{"compound": "tetragonal La5PdSe4", "space_group": "I4/mmm", "method": "r2SCAN+rVV10", "enthalpy of formation [eV/atom]": -1.9}
{"compound": "(010)-oriented double perovskite La2MgZrO6 surface", "method": "r2SCAN+rVV10", "specific surface energy [J m⁻²]": 1.5}
{"compound": "Ag2InAlSe4", "space_group": "I-4", "method": "r²SCAN", "lattice thermal conductivity along the a axis at 300 K from the Boltzmann transport equation with r2SCAN [W m-1 K-1]": 0.68, "κ_L along b at 300 K (r2SCAN, phonon BTE) [W m-1 K-1]": 0.68, "c-axis lattice thermal conductivity at 300 K from the Boltzmann transport equation with r2SCAN [W m-1 K-1]": 0.58, "MFP below which phonons contribute 50% of κ_lat at 300 K (r²SCAN, BTE) [nm]": 19.3, "κ_L (avg., isotopically pure, 300 K, r2SCAN-BTE) [W m-1 K-1]": 0.65, "four-phonon scattering rate of heat-carrying phonons normalized to their total rate at 300 K (Boltzmann equation, r2SCAN functional) [%]": 35.1}
{"compound": "orthorhombic strontium hydride", "method": "optB86b-vdW", "magnetic moment [Bohr magnetons per atom]": 0.0}
{"compound": "rhombohedral MgAl2Se2S2", "space_group": "R-3m", "method": "r2SCAN+rVV10", "magnetic moment [Bohr magnetons per atom]": 0.0}
{"compound": "triclinic Sc4Al4O11", "space_group": "P1", "method": "r2SCAN+rVV10", "shear elastic modulus [GPa]": 123, "modulus of elasticity in tension [GPa]": 310}
{"compound": "orthorhombic ScGe2 (scandium digermanide)", "space_group": "Cmcm", "system": "nonmagnetic calculation", "method": "r²SCAN", "volumetric mass density [g/cm^3]": 5.72, "cohesive energy [eV/atom]": 4.50, "total density of states (TDOS) at E_F [per eV per atom]": 0.37}
{"compound": "GdB2C2", "space_group": "P4/mbm", "method": "r2SCAN, at 300 K with vibrations", "r2SCAN volume at 300 K including vibrational effects [Å^3/atom]": 10.58}
{"compound": "orthorhombic Sc2Ni2Ge3", "space_group": "Cmcm", "method": "r²SCAN", "e-ph-limited resistivity at 300 K, minimised over current direction [uOhm cm]": 41.53}
{"compound": "CsCl-type IrAl", "observed": "density 13.709 g/cm³ (X-ray)", "method": "r²SCAN", "volumetric mass density [g/cm^3]": 13.60, "decomposition energy (negative if stable) [meV per atom]": -131, "cohesive energy [eV/atom]": 6.39, "total density of states (TDOS) at E_F [per eV per atom]": 0.18}
{"compound": "CaPdSi", "space_group": "P21/c", "method": "r²SCAN", "magnetic moment [Bohr magnetons per atom]": 0.0}
{"compound": "orthorhombic TbFe2Al10", "space_group": "Cmcm", "method": "r²SCAN", "remark": "4f moments left out", "maximum magnetic moment on an individual atom [Bohr magnetons]": 0.86, "spontaneous magnetization [T]": 0.00, "unsigned degree of spin polarisation at E_F [%]": 0.00, "energy change from FM to the most stable non-FM ordering [meV per magnetic atom]": -6}
{"compound": "orthorhombic KMnBr3", "space_group": "Pnma", "method": "r2SCAN+U+rVV10", "volume per atom [Å^3/atom]": 28}
{"compound": "rhombohedral Ca3MoO6", "space_group": "R-3", "method": "r²SCAN", "electronic dielectric constant": 4.00, "lowest zone-center optical phonon frequency [cm⁻¹]": 112, "frequency of the highest optical mode at the Γ point (LO–TO splitting included) [cm⁻¹]": 778}
{"compound": "ZrGe2O6", "space_group": "P-31m", "method": "r2SCAN's bands fitted to HSE06's (with spin-orbit coupling)", "HSE06 band gap of the underlying bands, including spin–orbit coupling [eV]": 5.36}
{"compound": "Zn2TeS", "space_group": "I-42d", "system": "temperature: 300", "method": "HSE", "lattice thermal conductivity along the most conductive direction at 300 K from the Boltzmann transport equation with HSE06 [W m-1 K-1]": 13.94, "isotropic average of κ_l at 300 K in the absence of isotopic disorder (HSE06 Boltzmann transport calculation) [W m-1 K-1]": 14.51, "4ph share of heat-carrying phonon scattering at T = 300 K in HSE06 [%]": 18.1, "phonon mean free path at which the normalized cumulative κ_L reaches 0.5 (BTE with HSE06, T = 300 K) [nm]": 210.1, "κ_lat (a axis, 300 K, HSE06 BTE) [W m-1 K-1]": 13.48, "b-axis lattice thermal conductivity at 300 K (HSE06, phonon BTE) [W m-1 K-1]": 13.48}